Simulation summary

crystal; symmetry; method; result
CaPdPt2; R-3m; DFT-r2SCAN; resistivity times mean free path along worst axis 51.4 ×10⁻¹⁶ Ω m²
CrMnFeSi; F-43m; DFT-r2SCAN; states at the Fermi level 0.90 per eV per atom
SrBi2O(BO3)2; #176; r2SCAN+rVV10; "computed least direct gap 3.38 eV; computed band gap with spin-orbit coupling 2.73 eV"
Hf2RuPt; #63; DFT-r2SCAN; "interband ε2 (3 eV) 16; interband ε2 (5 eV) 12"
CaRh2Al10; #63; DFT-r2SCAN; "field gradient Vzz (Ca) -0.48 ×10²¹ V/m²; field gradient's asymmetry (Ca) 0.80; quadrupole coupling size (Ca) 0.474 MHz; highest NQR line (Ca) 0.095 MHz; field gradient Vzz (Rh) 1.92 ×10²¹ V/m²; field gradient's asymmetry (Rh) 0.94"
SrScMg2; #123; DFT-r2SCAN; "mean Bader basin volume (Sr) 24.5 Å³; mean Bader basin volume (Sc) 21.6 Å³; mean Bader basin volume (Mg) 35.6 Å³"
FeRhCu2; #119; DFT-r2SCAN; states at the Fermi level 0.49 per eV per atom
GdOs3O9; #11; DFT-r2SCAN; "energy above hull 0.0 meV/atom; cohesive energy 5.79 eV/atom; density 9.32 g/cm³; formation energy with spin-orbit coupling -1.647 eV/atom"
Ca5Pd6Ag; #71; DFT-r2SCAN; "unscreened plasma energy of free electrons 4.52 eV; least unscreened plasma energy over polarisations 4.31 eV; lowest plasmon 9.54 eV; plasmonic quality −ε1/ε2 at 633 nm 0.81; sunlight absorbed by an opaque piece 34 %; daylight through a 10 nm film 48 %"
Mg6ZnSn; Amm2; DFT-r2SCAN; states at Fermi level with spin-orbit coupling 0.36 per eV per atom
Ta6MnAl; #200; DFT-r2SCAN; "permittivity at 633 nm (ε1) -7.5; permittivity at 633 nm (ε2) 32"
Ba2LaReO6; Fm-3m; DFT-r2SCAN; highest NQR line (O) 0.205 MHz
Sr2Rh4PtSn3; #115; DFT-r2SCAN; "nearest neighbours (Rh–Sn) 2.62 Å; nearest neighbours (Rh–Pt) 2.63 Å; nearest neighbours (Sr–Rh) 3.40 Å"
ZrCoRhAl; #216; DFT-r2SCAN; "electrons per atom (filled shells, Al 3p) 2.4; band centre from the Fermi level (filled shells, Al 3p) -3.23 eV"
Y2Pd3Si5; #72; DFT-r2SCAN; "mean Bader basin volume (Y) 15.2 Å³; mean Bader basin volume (Pd) 20.0 Å³; mean Bader basin volume (Si) 15.7 Å³"
BaSrZnS3; Pnma; DFT-HSE06; "computed least direct gap 3.12 eV; computed band gap with spin-orbit coupling 3.10 eV"
KNaCdO2; C2/c; DFT-r2SCAN; "hole mass (at 11° from c) 1.5 m_e; hole mass (at 11° from the normal to the bc plane) 2.3 m_e; hole mass (along b) 4.5 m_e"
Y6Se3S2; C2/m; DFT-HSE06; computed band gap 0.00 eV
P2S5; #15; r2SCAN+rVV10; distance to the next valence band 0.00 eV
C16H13NO4S; #2; r2SCAN+rVV10; distance to the next valence band 0.08 eV
Co2Rh4Ir3; #12; DFT-r2SCAN; net magnetic moment 0.00 μB/atom
Y3Ni4Ge4; #71; DFT-r2SCAN; "permittivity at 633 nm (ε1) -2.7; permittivity at 633 nm (ε2) 13"
Sc4ZrZn; #123; DFT-r2SCAN; bulk modulus 65 GPa
tetragonal double perovskite Sr2ZnWO6; -; DFT-r2SCAN; "mean Bader charge (Sr) 1.64 e; mean Bader charge (Zn) 1.41 e; mean Bader charge (W) 3.11 e; mean Bader charge (O) -1.30 e"